Calculated properties

| compound | space group | system | method | mean outward shift of the defect site's first shell of neighbours [Å] | largest shift of a host atom [Å] |
|---|---|---|---|---|---|
| ferroelectric orthorhombic ZrO2 | - | neutral oxygen-site vacancy (V_O) (4-fold site), calculated in a cell of 24 atoms | DFT (r2SCAN) | 0.000 | 0.079 |
| Pt3Se4S2 | R3 | neutral sulfur-site vacancy (V_S) (site 2 of 2), calculated in a cell of 36 atoms | PBE+D3(BJ) | 0.002 | 0.082 |
| GeSi5N8 | Pm | neutral Si vacancy (site 1 of 5), 28-atom cell | DFT (PBEsol) | 0.103 | 0.149 |
| LiCoAs | P4/nmm | neutral Li vacancy, 24-atom cell | DFT (r2SCAN) | 0.002 | 0.095 |
| MgHgZnTe3 | P3m1 | neutral mercury-site vacancy (V_Hg), calculated in a cell of 24 atoms | DFT (PBEsol) | -0.301 | 0.331 |
| Ta3NbSi4C8 | I-4m2 | neutral silicon antisite on the tantalum site (Si_Ta) (site 2 of 2), calculated in a cell of 32 atoms | DFT (PBEsol) | -0.139 | 0.140 |
| 2H-WSe2 | - | neutral tungsten-site vacancy (V_W), biaxially strained by +2.4% in the (0001) plane, cell of 24 atoms | PBE+D3(BJ) | -0.015 | 0.048 |
| MgMnTe2 | P3m1 | neutral Te vacancy (site 6 of 6), 36-atom cell | DFT (PBEsol) | -0.529 | 0.776 |
| Hf3ZrO8 | P-4m2 | neutral Zr vacancy, 48-atom cell | DFT (PBE) | 0.107 | 0.173 |
| Ti4BNS2 | P-3m1 | neutral Ti vacancy (6-fold site), 32-atom cell | DFT (PBEsol) | -0.031 | 0.062 |
| TiS2 | P-3m1 | neutral Ti vacancy, 27-atom cell | PBE+D3(BJ) | 0.037 | 0.055 |
| FeSi-type RuSi | - | neutral silicon antisite on the ruthenium site (Si_Ru), calculated in a cell of 32 atoms | DFT (PBEsol) | -0.002 | 0.191 |
| MnZnS2 | Cm | neutral Zn-on-Mn antisite, 32-atom cell | DFT (PBE) | -0.022 | 0.040 |
| zinc-blende AlP | F-43m | neutral P vacancy, 32-atom cell | DFT-LDA | -0.174 | 0.174 |
| Mg2GeSiO6 | R3 | neutral Ge vacancy, 40-atom cell | DFT (PBEsol) | 0.192 | 0.326 |
| InGaAlP3 | Cm | neutral Al vacancy, 36-atom cell | DFT (PBE) | -0.091 | 0.223 |